[HSE06 + one-dimensional multiphonon theory] alpha-gallium nitride, interstitial H complexed with a Li atom occupying a Ga lattice site, spin-polarized, total moment 1 μB at charge state 0 and 0 μB at charge state -1 (remark: from an extrapolated curve; near or past the s-wave limit, so it only shows fast capture; such values missed their lab check badly, and real capture can be far faster): direct multiphonon capture cross-section at 300 K (hole capture at charge -1) = 1.2e-12 cm², direct multiphonon capture cross-section at 150 K (hole capture at charge -1) = 2.4e-12 cm², direct multiphonon capture cross-section at 450 K (hole capture at charge -1) = 7.4e-13 cm², direct multiphonon capture coefficient at 300 K (hole capture at charge -1) = 1.2e-05 cm³/s, activation energy of the capture cross-section near 300 K (hole capture at charge -1) = -0.03 eV
[HSE06 + one-dimensional multiphonon theory] monoclinic gallium oxide, interstitial N, total magnetic moment 0 μB for q = +3 and 1 μB for q = +2, metastable configuration at q = +3 (remark: the same atoms are lower as another defect; the host also self-traps holes; the repulsion is overstated; such values missed their lab check badly, and real capture can be far faster): direct multiphonon capture cross-section at 300 K (hole capture at charge +2) = 1.4e-24 cm², direct multiphonon capture cross-section at 450 K (hole capture at charge +2) = 2.1e-23 cm², direct multiphonon capture coefficient at 300 K (hole capture at charge +2) = 8.4e-18 cm³/s
[DD-r²SCAN + one-dimensional multiphonon theory with HSE06 coupling] 4H-silicon carbide, vacancy on the C sublattice complexed with a Mg atom occupying a Si lattice site, C at the h site, Si at the k site, total moment 1 μB for q = -1 and 0 μB for q = -2, metastable geometry for q = -1 (remark: such values missed their lab check badly, and real capture can be far faster): direct multiphonon capture cross-section at 300 K (electron capture at charge -1) = 3.4e-16 cm²
[HISS + one-dimensional multiphonon theory with HSE06 coupling] monoclinic hafnium oxide, Tc atom occupying a Hf lattice site, spin-polarized, total moment 2 μB at charge state -1 and 1 μB at charge state -2 (remark: such values missed their lab check badly, and real capture can be far faster): direct multiphonon capture cross-section at 300 K (electron capture at charge -1) = 1.8e-17 cm²
[DD-r²SCAN + one-dimensional multiphonon theory with HSE06 coupling] diamond cubic silicon (Fd-3m), substitutional Pt atom, spin-polarized, total moment 1 μB at charge state +1 and 0 μB at charge state 0 (remark: the spin is unsure; the carrier changes its orbital on the way; from an extrapolated curve; such values missed their lab check badly, and real capture can be far faster): direct multiphonon capture cross-section at 300 K (hole capture at charge 0) = 1e-15 cm²
[DD-r²SCAN + one-dimensional multiphonon theory with HSE06 coupling] β-silicon nitride (P6_3/m), Mg atom occupying a Si lattice site, spin-polarized, total moment 2 μB at charge state 0 and 1 μB at charge state -1 (remark: from an extrapolated curve; near or past the s-wave limit, so it only shows fast capture; such values missed their lab check badly, and real capture can be far faster): direct multiphonon capture cross-section at 300 K (hole capture at charge -1) = 1.8e-12 cm²
[HSE06 + one-dimensional multiphonon theory] monoclinic zirconia, vacancy on the O sublattice, O site in a shell of 3 Zr, mean radius 2.09 Å, charge states +1 and 0 with net moments of 1 μB and 0 μB respectively, the 0 state being metastable (remark: other routes probably dominate; such values missed their lab check badly, and real capture can be far faster): direct multiphonon capture cross-section at 300 K (electron capture at charge +1) = 7e-15 cm², direct multiphonon capture cross-section at 150 K (electron capture at charge +1) = 1.2e-14 cm², direct multiphonon capture cross-section at 450 K (electron capture at charge +1) = 5.1e-15 cm², direct multiphonon capture coefficient at 300 K (electron capture at charge +1) = 4.7e-08 cm³/s, activation energy of the capture cross-section near 300 K (electron capture at charge +1) = -0.02 eV
[HSE06 + one-dimensional multiphonon theory] sapphire (alumina), Os atom occupying an Al lattice site, total magnetic moment 1 μB for q = -4 and 2 μB for q = -5, metastable configuration at q = -4 (remark: one charge is never the lowest (negative U); the same atoms are lower as another defect; a lower electronic state was found; an unsure charge correction; the repulsion is overstated; such values missed their lab check badly, and real capture can be far faster): direct multiphonon capture cross-section at 300 K (electron capture at charge -4) = 1e-22 cm², direct multiphonon capture cross-section at 450 K (electron capture at charge -4) = 9.1e-22 cm², direct multiphonon capture coefficient at 300 K (electron capture at charge -4) = 1.9e-15 cm³/s, activation energy of the capture cross-section near 300 K (electron capture at charge -4) = 0.15 eV